Computed values

Al₂CO (space group No. 122), uniaxial strain ε = -1% along [100] / GGA-PBEsol / average volume per atom 11.2 Å³/atom